When a (110)-oriented TiPtSi surface (F-43m) (film thickness 10.4 Å) is calculated with HSEsol (remark: doubtful: the step to a band edge, which was taken from another method's bands, may not hold here), the ionisation energy is 4.49 eV.
We ran HSEsol on a two-dimensional (2D) nanosheet of O1-NiO2 (P-3m1) (thickness 1 layer) and found that its ionisation energy is 9.79 eV.
As measured, Nb2O5 (phase not stated) has an ionisation energy of 7.79 eV. When a (100)-oriented R-Nb2O5 surface (film thickness 6.5 Å) is calculated with DFT (PBE), the ionisation energy is 5.86 eV.
Measurements on AlN (P63mc) find an ionisation energy of 9.5 eV (air-exposed epitaxial film, unchanged after sputter and anneal, synchrotron ARUPS). When a (10-10)-oriented w-AlN surface (film thickness 16.3 Å) is calculated with r2SCAN meta-GGA, the ionisation energy is 5.79 eV.
In experiments on the (110) surface of InSb (F-43m), the ionisation energy is 4.77 eV (single crystal, (110) face, 300 K, p-type, 5e14 cm-3, photoelectric emission). When the (110) surface of zinc-blende InSb (F-43m) (11.7 Å film) is calculated with WC, the ionisation energy is 4.56 eV.
When a (11-20)-oriented SnGe2SeTe2 surface (P3m1) (film thickness 8.4 Å) is calculated with rSCAN, the ionisation energy is 4.84 eV.
When the (010) surface of CaPbF4 (P21/m) (5.6 Å film) is calculated with DFT (PBEsol), the ionisation energy is 6.35 eV.
We ran PW91 on a two-dimensional (2D) nanosheet of ordered W0.5Mo0.5TeSe and found that its ionisation energy is 4.88 eV.
When a (100)-oriented Na2BiSbO4 surface (C2) (film thickness 14.7 Å) is calculated with DFT (PBE), the ionisation energy is 5.52 eV.
We ran r2SCAN meta-GGA on a (110)-oriented elpasolite Cs2NaInCl6 surface (film thickness 14.8 Å) and found that its ionisation energy is 7.17 eV.
When a (11-20)-oriented ScGaO3 surface (R3c) (film thickness 10.3 Å) is calculated with HSE06 hybrid DFT, the ionisation energy is 7.98 eV.
We ran HSE06@PBE on a two-dimensional (2D) nanosheet of H2CdO2 (P-3m1) (layer count 3) and found that its ionisation energy is 5.58 eV.
We ran PBE+D3 on the (010) surface of Cd3HgS2Se2 (Cm) (8.6 Å film) and found that its ionisation energy is 5.83 eV.
We ran HSEsol on a two-dimensional (2D) nanosheet of CrOCl (Pmmn) (thickness 1 layer) and found that its ionisation energy is 7.62 eV.
When a two-dimensional (2D) nanosheet of ordered In0.5Ga0.5Se (P3m1) (thickness 1 layer) is calculated with PBE+D3(BJ) (remark: doubtful), the ionisation energy is 5.83 eV.
We ran HSE06@PBE on the (010) surface of InGaAlP3 (Imm2) (4.0 Å film) and found that its ionisation energy is 5.98 eV.